First-principles data

DFT-r2SCAN predicts that Fe6Ni16Si7 G-phase has a G of 93 GPa and an E-modulus of 242 GPa.